Task: estimate the Boltzmann equation in r2SCAN+rVV10 result for Cd3Se2S (Cc).
Answer: ratio of the best direction's lattice thermal conductivity to the worst's at 300 K by the Boltzmann equation in r2SCAN 1.20, lattice thermal conductivity in its worst direction at 300 K by the Boltzmann equation in r2SCAN 4.40 W/(m K), mean width of the phonons, as a share of their frequency, at 300 K by the Boltzmann equation in r2SCAN 2.29 % and mean lattice thermal conductivity at 300 K by the Boltzmann equation in r2SCAN 4.91 W/(m K)

Q: What does Boltzmann equation in r2SCAN+rVV10 give for Si8BC8P (P3m1) (remark: without scattering by electrons)?
A: The ratio of the best direction's lattice thermal conductivity to the worst's at 300 K by the Boltzmann equation in r2SCAN is 1.42, the lattice thermal conductivity in its worst direction at 300 K by the Boltzmann equation in r2SCAN is 263.79 W/(m K), the mean lattice thermal conductivity at 300 K by the Boltzmann equation in r2SCAN is 338.34 W/(m K) and the mean lattice thermal conductivity in r2SCAN with dispersion forces at 300 K in grains of 20 nm is 29.18 W/(m K).